[HSE06//r²SCAN+rVV10] 4H-SiC(112̄0) with 14.9 F per nm² adsorbed onto the initially bare surface, removal of one surface atom as SiF3(g), 1.07 nm² cell (remark: not checked against measurements; a rebuilt layer, which a real surface needn't reach; an upper bound): removal energy (at the easiest site found, with any ligands taken from the surface) = 2.98 eV
[r²SCAN+rVV10] H-capped Ge(111) (H:Ge = 1:1 in the top layer) carrying 7.2 adsorbed O per nm², removal of one surface atom as Ge(g), 1.25 nm² cell (remark: not checked against measurements; an upper bound): removal energy (at the easiest site found, with any ligands taken from the surface) = 5.91 eV